Simulation summary

Calculations on the AsRhTi(110) surface (F-43m) (slab thickness = 8.2 Å) with DFT-LDA (remark: doubtful: it includes the strain energy of another functional's geometry) yield a surface energy of 2.05 J/m².

With SevenNet-0 (machine-learned potential), we obtain for the (101) surface of Rh5Zn (P4/mmm) (10.5 Å film) a surface energy of 1.83 J/m².

With MACE-MPA-0 (machine-learned potential), we obtain for the LaPdRuY(110) surface (F-43m) (slab thickness = 7.4 Å) a surface energy of 0.90 J/m².

With HSE06 hybrid DFT, we obtain for the BaSiSr(100) surface (Pnma) (slab thickness = 8.4 Å) a surface energy of 0.52 J/m².